With r2SCAN ΔSCF on r2SCAN+rVV10 geometries, we obtain for an F atom (bonded to Cl; accepting an H bond from N; one of 3 alike) of intact adsorbed ClF3 on silicon (100) surface (2×1) whose dimers each carry one hydrogen atom and one NH₂ group, with all the groups on the same side of the row (coverage 0.85 × 10¹⁴ cm⁻²) (remark: not checked against measurements; at best metastable, as a reacted form is lower) an initial-state F 1s core-level shift vs. F bonded to Cl in gas-phase ClF₃, averaged over 3 such atoms of -2.46 eV.
With r²SCAN, we obtain for Pt on Si's site near the interface of pseudomorphic Si0.75Ge0.25 on Si(001) (Si₀.₇₅Ge₀.₂₅ side of interface 1, depth 2.1 Å, 4 Si first neighbours) (remark: one site in one model; shallow levels aren't counted) a q(E_F = E_VBM), Si₀.₇₅Ge₀.₂₅ of 0.00 e and a stable charge state for the Fermi level at the Si₀.₇₅Ge₀.₂₅ conduction band minimum of -1 e.
With LAK on r2SCAN geometries, we obtain for an H atom (of a hydroxyl; nearest O at 0.972 and 2.09 Å; its O has Zn at 2.00 Å (which has 4 O), Zn at 2.08 Å (4 O), Zn at 2.10 Å (4 O)) at interstitial H (charge -1; as a hydroxyl; nearest metals In at 2.5 Å, Zn at 2.5 Å, Zn at 2.6 Å, Zn at 2.6 Å and Zn at 2.7 Å) in amorphous InZnO_x (In/Zn = 1/3) (remark: such values missed their lab check, which had only other elements; a learned potential made the glass; it may ionize in a larger cell; metals trap two of the electrons, and in HSE06 such forms are almost never as stable as charge +1; includes a lasting rearrangement of the glass) a C_Q(²H) of 0.273 MHz and an electric field gradient asymmetry parameter of 0.05.
With G0W0@ωB97X-D3(BJ)//ωB97X-D3(BJ), we obtain for gaseous WF2Cl3 (name: trichlorodifluorotungsten) (remark: not checked against measurements) a binding energy of occupied level 7 counted down from the HOMO, degenerate levels counted once of 13.4 eV, a binding energy of occupied level 8 counted down from the HOMO, degenerate levels counted once of 13.9 eV, a binding energy of occupied level 9 counted down from the HOMO, degenerate levels counted once of 14.6 eV, a binding energy of occupied level 10 counted down from the HOMO, degenerate levels counted once of 14.8 eV, a binding energy of occupied level 11 counted down from the HOMO, degenerate levels counted once of 15.0 eV and a binding energy of occupied level 12 counted down from the HOMO, degenerate levels counted once of 16.5 eV.